Simulation summary

HSE06 predicts that Ti2Al5 [C2/m, No. 12] (remark: doubtful: it includes the strain energy of another functional's geometry) has a ΔE_f of -0.23 eV per atom.

SCAN gives Li6TaBiO8 [Fmm2, No. 42] (remark: doubtful: it includes the strain energy of another functional's geometry) a ΔE_mix vs. I-43m Li3BiO4 and I-43m Li3TaO4 of 0.169 meV/atom.